First-principles data

When BiRhSe (#198) (temperature: 600, bands: hse06, carriers: electrons, doping: 19) is calculated with r2SCAN's bands fitted to HSE06's (with spin-orbit coupling), the electronic band gap used (HSE06 hybrid functional, spin-orbit effects included) is 0.55 eV.